crystal  symmetry  theory  remark  Zr3PdZn2–Ta3PdZn2 mixing energy (P4/mmm endmembers as reference) [meV atom⁻¹]
Zn2PdTa2Zr  I4mm, No. 107  PET-MAD-S 1.6 (machine-learned potential)  doubtful: the cell and its end members may not have kept one structure  16.12
Zn4Pd2TaZr5  I4/mmm, No. 139  r2SCAN meta-GGA  doubtful: the cell and its end members may not have kept one structure  2.732